Calculated properties

[LAK with a full core hole on r²SCAN geometries] amorphous oxide with a metal composition of In:Ga:Zn = 2:1:2, O atom (neighbours Ga at 1.83 Å (which has 4 O), Ga at 1.95 Å (5 O), In at 2.21 Å (6 O); 3.92 Å from the defect) at an O vacancy (charge 0; the missing O was bonded to 2 In, 1 Ga and 1 Zn; nearest metals Zn at 1.5 Å, In at 1.9 Å, Ga at 2.5 Å, In at 2.6 Å and Zn at 3.1 Å), broadened by 1 eV, energy scale aligned to the experimental peak of ZnO (remark: not checked against measurements; a learned potential made the glass): oxygen K-edge photoabsorption cross section at peak 1 of 2 = 1.22 Mb, σ_peak (O K-edge, 2nd of 2 peaks) = 0.73 Mb
[r²SCAN with half a core hole] InGaZnO4 with an amorphous structure, O atom (neighbours Zn at 1.89 Å (which has 4 O), In at 2.14 Å (6 O), Zn at 2.20 Å (5 O), In at 2.21 Å (6 O)), quenched structure 3, no defects, broadening of 1 eV, energy axis shifted so the ZnO peak matches experiment (remark: not checked against measurements; a learned potential made the glass): oxygen K-edge photoabsorption cross section at peak 1 of 4 = 0.86 Mb, σ_peak (O K-edge, 2nd of 4 peaks) = 0.94 Mb, O K-edge XANES peak cross-section (peak 3 of 4) = 0.96 Mb, peak absorption cross section σ_peak at the oxygen K edge (4th peak out of 4) = 0.77 Mb